Simulation summary

DD-PBE0 on HSE06 geometries predicts that a calcium–fluorine defect pair (Ca(Zr)–F(O)) in monoclinic ZrO2 (charge 0, spin 1/2, on the O site with 3 Zr at a mean 2.09 Å, about C1 symmetry, nucleus: Zr with 7 O at 2.04 to 2.35 Å, 2.06 Å from the atom with the most spin) (remark: this charge is never the stable one) has a ⁹¹Zr quadrupole coupling constant CQ of 25.4 MHz and a net spin within the atom's Voronoi cell of -0.017 electrons.